r2SCAN+U run on Sr2Ni3Te2O12 (C2, no. 5) finished: calculated band-gap energy = 0.3 eV
r2SCAN run on Sr2MgMn2Sb2O2 (I4/mmm, no. 139) finished: maximum on-site magnetic moment = 4.03 μ_B, saturation magnetisation μ_0M_s = 0.00 T, energy of the lowest non-ferromagnetic order relative to the ferromagnetic state = -378 meV per magnetic atom
r2SCAN run on Na4OI2 (I4/mmm, no. 139) finished: volumetric mass density = 3.50 g/cc, formation energy with respect to competing phases = -13 meV atom⁻¹, cohesive energy of the solid = 2.84 eV/atom
r2SCAN+rVV10 run on RbCo2Sb2 (I4/mmm, no. 139) finished: maximum on-site magnetic moment = 1.56 μ_B, saturation magnetisation μ_0M_s = 0.00 T, absolute DOS spin polarization at EF = 0.0 %, energy of the lowest non-ferromagnetic order relative to the ferromagnetic state = -43.9 meV per magnetic atom